When an Ag-on-Ir substitution (site 1 of 3) in lanthanum scandium iridium antimonide La2ScIr4Sb3 (space group C222) (1 of 12 replaced) is calculated with HSE, the substitutional energy is 1.0 eV.
When Sb substituting for Si (next to 6 Si) in GeSi7 (space group R-3m) (1 in 28) is calculated with BLYP (remark: doubtful: it includes the strain energy of another functional's geometry), the substitutional energy is 0.2 eV.
When V substituting for Ru in Sr2TiRuO6 (space group Fm-3m) (1 in 4) is calculated with GGA-PBEsol, the substitutional energy is -5.0 eV.
We ran GGA-PBEsol on Cd substituting for In (9-fold site) in AgIn5 (space group I4/mcm) (1 in 20) and found that its substitutional energy is -0.1 eV.
We ran SevenNet-0+D3(BJ) (machine-learned potential) on an In-on-Si substitution in Cd4SiSe6 (space group Cc) (1 of 4 replaced) and found that its substitutional energy is 1.0 eV.
We ran r²SCAN on an Al-on-Ge substitution (next to 6 Cu and 3 Rh) in copper rhodium germanide CuRhGe (space group P-62m) (1 of 9 replaced) and found that its substitutional energy is -0.5 eV.
When a Sb-on-S substitution (site 4 of 4) in ordered Cd0.8Hg0.2S0.8Se0.2 (space group P1) (1 of 16 replaced) is calculated with HSE (remark: doubtful: it includes the strain energy of another functional's geometry), the substitutional energy is 2.4 eV.
When a Pt-on-Au substitution (site 2 of 4) in Au4AgCu2Sn5 intermetallic (space group P3m1) (1 of 12 replaced) is calculated with PET-OMat-S (machine-learned potential), the substitutional energy is -0.6 eV.
When Ca substituting for Ba (12-fold site) in Ba2SrIn (space group P4mm) (1 in 16) is calculated with r²SCAN, the substitutional energy is 0.0 eV.
We ran HSE on a Br-on-O substitution (4-fold site) in titanium oxide Ti4O5 (space group I4/m) (1 of 20 replaced) and found that its substitutional energy is 5.0 eV.
When a Ba-on-Ce substitution in CeMnNi4 intermetallic (space group F-43m) (1 of 4 replaced) is calculated with GGA-PBEsol, the substitutional energy is 3.0 eV.
We ran PBEsol+D3(BJ) on a Zn-on-Cd substitution in wurtzite CdTe (space group P63mc) (1 of 18 replaced) (remark: doubtful: it includes the strain energy of another functional's geometry) and found that its substitutional energy is 0.1 eV.